First-principles data

ScZr12Al3 (P4/mmm), neutral Zr vacancy (site 5 of 5), 32-atom cell, from the pure elements by r2SCAN+rVV10 -> defect formation enthalpy ΔHf 2.47 eV
monoclinic In3Ga3SSe5 (Cm) by SevenNet-l3i5+D3(BJ) (machine-learned potential) -> min. optical phonon freq. at Γ (imag. as negative) 34.47 cm^-1
monoclinic VMoS2TeSe (Pm) by PBEsol+DMFT -> maximum PM-phase persistent d-shell moment 0.616 Bohr magnetons, max. instantaneous d moment 1.901 Bohr magnetons, effective mass enhancement 1.571
tetragonal TaVMn2Ir2Al2 (P-4m2), neutral vanadium-on-Mn antisite defect, 32-atom cell by GGA-PBEsol -> near-Fermi-level density of states (DOS, window half-width ≈ 0.4 eV) 0.369 states/eV per atom, spin polarisation in the vicinity of the Fermi level -25.47 %, net magnetic moment of the simulation cell (spin only) 2.187 Bohr magnetons, largest on-site spin moment 1.411 Bohr magnetons
rhombohedral ScPd4Ga2Al (10-10) surface (R-3m), 5.1 Å film by rev-vdW-DF2 (remark: doubtful: it includes the strain energy of another functional's geometry) -> γ_surf 1.35 J m-2
monoclinic Sc8AlInSe2S4 (C2/m) by HSE06 -> V/N 19.6 A^3/atom
rhombohedral BaCaPt3Cu (R3m) by HSE06 -> Debye temperature derived from elastic moduli 226.0 K
Ba3Rh2O7 (I4/mmm), neutral O vacancy (site 2 of 3), 24-atom cell by r²SCAN -> average nearest-neighbor outward relaxation at the defect site -0.110 Å, maximum host-atom displacement 0.181 Å
NaLiTe (P4/nmm), (100) surface, 9.0 Å film by r²SCAN -> CBM depth below vacuum 2.12 eV
cubic TlAt (thallium(I) astatide) (Fm-3m), neutral Tl-on-At antisite defect, 32-atom cell by HSE06+SOC (remark: doubtful: the moment doesn't fit the electron count, so bands are partly filled on this k-mesh) -> net magnetic moment of the simulation cell (spin only) 1.444 Bohr magnetons, largest on-site spin moment 0.198 Bohr magnetons, highest atom-resolved orbital moment mL in absolute value 0.107 Bohr magnetons
Fe11Co2Pt2Ni (Pmm2), W substituting for Fe (site 5 of 7), 1 in 22 by r²SCAN -> near-Fermi-level density of states (DOS, window half-width ≈ 0.4 eV) 0.637 states/eV per atom, spin polarisation in the vicinity of the Fermi level -49.61 %, net magnetic moment of the simulation cell (spin only) 71.28 Bohr magnetons, largest on-site spin moment 3.152 Bohr magnetons
tetragonal Ti3Mn2 (P4/mmm) by GGA-PBEsol -> near-Fermi-level density of states (DOS, window half-width ≈ 0.4 eV) 1.282 states/eV per atom, spin polarisation in the vicinity of the Fermi level -17.51 %, largest on-site spin moment 0.782 Bohr magnetons
LuPO4 (I41/a), neutral Li interstitial, 24-atom cell, from the pure elements by HSE06 (remark: doubtful: it includes the strain energy of another functional's geometry) -> defect formation enthalpy ΔHf 3.40 eV
IrCo5Ni (I4mm), (100) surface, 6.3 Å film by HSE06 -> largest on-site spin moment 2.286 Bohr magnetons
YCuP, (11-20) surface slab, about 8 Å thick (on the ordered crystal's own axes) by rev-vdW-DF2 -> near-Fermi-level density of states (DOS, window half-width ≈ 0.2 eV) 0.717 states/eV per atom
rhombohedral ScAlCl6 (R3) by LDA -> computed largest spacing between adjacent energy levels near the Fermi level 3.537 eV, computed electronic gap between occupied and empty levels 3.537 eV
tetragonal HfMoNb (P4/nmm) by PET-OMat-S (machine-learned potential) -> V/N 18.6 A^3/atom
tetragonal TaFePt2 (I4/mmm) by EAM (force field) -> min. optical phonon freq. at Γ (imag. as negative) 100.7 cm^-1
monoclinic MgPd3P (010) surface (P21/m), 7.8 Å film by PET-MAD-S 1.6 (machine-learned potential) -> γ_surf 1.11 J m-2
orthorhombic Pt3Ni3Ge4 (Amm2), neutral missing Ni atom (9-fold site), 30-atom cell by r²SCAN -> near-Fermi-level density of states (DOS, window half-width ≈ 0.4 eV) 0.397 states/eV per atom
rhombohedral CdAl2SnO6 (R3), neutral Al-on-Sn antisite defect, 40-atom cell, from the pure elements by LDA (remark: doubtful: it includes the strain energy of another functional's geometry) -> defect formation enthalpy ΔHf -1.10 eV
orthorhombic Cd2Hg3S3Se2 (010) surface (Imm2), 4.2 Å film by PET-MAD-S 1.6 (machine-learned potential) -> γ_surf 0.25 J m-2
orthorhombic Cd5S3SeTe (Imm2) by HSE06 -> computed Eg (direct) 1.368 eV
orthorhombic TiCoP (Pnma) by PBEsol+DMFT -> maximum PM-phase persistent d-shell moment 0.061 Bohr magnetons, max. instantaneous d moment 1.613 Bohr magnetons, effective mass enhancement 1.248